[LAK on r2SCAN geometries] amorphous multicomponent oxide with In, Ga and Zn cations in a mole ratio of 2:3:1, O atom (bonded to 3 In and 1 Zn at 1.94 to 2.26 Å), sample 3, generated by quenching, no defect introduced (remark: such values missed their lab check; a learned potential made the glass): ¹⁷O quadrupole coupling constant (C_Q) = -0.92 MHz
[LAK on r2SCAN geometries] amorphous ternary oxide containing gallium and zinc in a mole ratio of 5 to 1, O atom (bonded to 2 Ga and 1 Zn at 1.81 to 1.95 Å), sample 3, generated by quenching, no defect introduced (remark: such values missed their lab check; a learned potential made the glass): ¹⁷O quadrupole coupling constant (C_Q) = 4.65 MHz
[LAK on r2SCAN geometries] amorphous multicomponent oxide with In, Ga and Zn cations in a mole ratio of 3:2:1, O atom (bonded to 3 In and 1 Zn at 2.02 to 2.38 Å), sample 7, generated by quenching, no defect introduced (remark: such values missed their lab check; a learned potential made the glass): ¹⁷O quadrupole coupling constant (C_Q) = 3.52 MHz
[HSE06 on r2SCAN geometries] amorphous multicomponent oxide with In, Ga and Zn cations in a mole ratio of 1:4:1, O atom (bonded to 1 In and 2 Ga; 3.18 Å from the defect) at interstitial H (charge +1; as a hydroxyl; nearest metals Ga at 2.5 Å, Ga at 2.6 Å, Ga at 2.6 Å, Ga at 3.1 Å and Ga at 3.2 Å) (remark: such values missed their lab check; a learned potential made the glass): ¹⁷O quadrupole coupling constant (C_Q) = 4.35 MHz
[r2SCAN meta-GGA] amorphous In-Ga oxide (In:Ga = 1:5), O atom (bonded to 2 In and 1 Ga; 3.15 Å from the defect) at an O vacancy (charge 0; the missing O was bonded to 3 Ga; nearest metals Ga at 1.5 Å, Ga at 1.8 Å, Ga at 2.4 Å, Ga at 2.9 Å and In at 3.6 Å) (remark: such values missed their lab check; a learned potential made the glass): ¹⁷O quadrupole coupling constant (C_Q) = 4.52 MHz, quadrupolar asymmetry = 0.65
[LAK on r2SCAN geometries] amorphous ternary oxide containing indium and zinc in a mole ratio of 2 to 1, O atom (bonded to 3 In; 3.96 Å from the defect) at an O vacancy with one H 4.4 Å away (charge -1; as H on metal; the missing O was bonded to 2 In and 2 Zn; the metals nearest to the vacant site are In at 1.8 Å, In at 2.0 Å, Zn at 2.2 Å, Zn at 3.2 Å and In at 3.5 Å) (remark: such values missed their lab check; a learned potential made the glass; the structure isn't a minimum in HSE06; it may ionize in a larger cell; metals trap two of the electrons, and in HSE06 such forms are almost never as stable as charge +1): ¹⁷O quadrupole coupling constant (C_Q) = 3.79 MHz
[r2SCAN meta-GGA] amorphous In-Zn oxide (In:Zn = 1:5), O atom (bonded to 4 Zn; 3.04 Å from the defect) at an O vacancy (charge 0; the missing O was bonded to 4 Zn; nearest metals Zn at 1.6 Å, Zn at 1.8 Å, Zn at 1.8 Å, Zn at 2.2 Å and Zn at 2.7 Å) (remark: such values missed their lab check; a learned potential made the glass; it may ionize in a larger cell): ¹⁷O quadrupole coupling constant (C_Q) = -3.52 MHz, quadrupolar asymmetry = 0.54
[LAK on r2SCAN geometries] amorphous multicomponent oxide with In, Ga and Zn cations in a mole ratio of 1:3:2, O atom (bonded to 1 In, 1 Ga and 1 Zn; 3.71 Å from the defect) at an O vacancy (charge 0; the missing O was bonded to 1 In, 2 Ga and 1 Zn; nearest metals In at 1.6 Å, Ga at 2.0 Å, Zn at 2.1 Å, Ga at 2.2 Å and Zn at 3.6 Å) (remark: such values missed their lab check; a learned potential made the glass): ¹⁷O quadrupole coupling constant (C_Q) = 3.76 MHz
[HSE06 on r2SCAN geometries] amorphous ternary oxide containing indium and gallium in a mole ratio of 1 to 1, O atom (bonded to 3 In and 1 Ga; to 2 In and 1 Ga without the defect; 2.39 Å from the defect) at interstitial H (charge -1; as H on metal; nearest metals Ga at 1.8 Å, In at 2.1 Å, In at 2.3 Å, In at 3.0 Å and Ga at 3.3 Å) (remark: such values missed their lab check; a learned potential made the glass; usually not the lowest form at this charge): ¹⁷O quadrupole coupling constant (C_Q) = 2.38 MHz
[r2SCAN meta-GGA] amorphous ternary oxide containing indium and gallium in a mole ratio of 3 to 1, O atom (bonded to 3 In and 1 Ga; 3.52 Å from the defect) at an O vacancy (charge +2; the missing O was bonded to 3 In; nearest metals In at 2.4 Å, In at 2.6 Å, In at 2.8 Å, In at 2.8 Å and Ga at 2.9 Å) (remark: such values missed their lab check; a learned potential made the glass): ¹⁷O quadrupole coupling constant (C_Q) = 2.35 MHz, quadrupolar asymmetry = 0.57
[LAK on r2SCAN geometries] amorphous In-Ga-Zn oxide (In:Ga:Zn = 1:1:4), O atom (bonded to 1 Ga and 3 Zn at 1.93 to 2.07 Å), defect-free, quenched sample 6 (remark: such values missed their lab check; a learned potential made the glass): ¹⁷O quadrupole coupling constant (C_Q) = 1.57 MHz
[r2SCAN with semicore states] amorphous In-Ga-Zn oxide (In:Ga:Zn = 5:1:3), O atom (bonded to 2 In and 1 Zn at 1.84 to 2.12 Å), defect-free, quenched sample 6 (remark: such values missed their lab check; a learned potential made the glass): ¹⁷O quadrupole coupling constant (C_Q) = 5.05 MHz